DFT results

According to PBEsol, PtPdNi2Si3Ge (Pm, no. 6) has a formation energy of -0.6 eV/atom. According to r2SCAN, a Cu2InAlS2Se2(100) slab (C2, no. 5) (d_slab = 11.0 Å) has an ionization energy of 5.0 eV. According to PET-OMat-S (machine-learned potential), As substituting for Se (site 4 of 6) in a sheet of PdZrWSe6 (1 in 18) has a substitution energy of 0.8 eV. At the HSE06 level, a BaCd(110) slab (Pm-3m, no. 221) (d_slab = 5.9 Å) shows a density of states within about 0.2 eV of the Fermi level of 0.771 states/eV per atom. According to revTPSS, Pt4S6TeSe (Cm, no. 8) (remark: doubtful: it includes the strain energy of another functional's geometry) has an energy of mixing from Pt2S3Se and Pt2S3Te in the Pm structure of 0.750 meV/atom. At the r²SCAN+D3(BJ) level, a Hf atom occupying a Ca lattice site in Ca2YPt9 (C2/m, no. 12) (1/6 substitution) (remark: doubtful: it includes the strain energy of another functional's geometry) shows a substitution energy of 0.7 eV. According to PBEsol, a neutral Ti vacancy (next to 6 Ge) in Ti3SiGe2 (P63/mmc) (36-atom cell, from the pure elements) has a formation energy of 3.0 eV. At the PBEsol level, the (11-20) surface of Co4NiCu2 (R-3m) (3.7 Å film) shows a net magnetic moment of 1.1 μB/atom.